At the DFT (PBEsol) level, trigonal MgZnO₂ (P3m1, No. 156) (uniaxial [11-20] strain of -1.5%) shows an average volume per atom of 12 Å3/atom.
At the SevenNet-l3i5+D3(BJ) (machine-learned potential) level, triclinic BaAg₂GeSSe₃ (P1, No. 1) shows a G_VRH of 11.91 GPa, a Young's modulus (Voigt–Reuss–Hill average) of 32.32 GPa, a polycrystalline Poisson's ratio ν (Hill average) of 0.357, a longitudinal sound velocity vl (polycrystalline) of 3.056 km/s, a transverse sound velocity vt of the polycrystalline aggregate of 1.442 km/s and a Debye temperature from elastic constants of 164.8 K.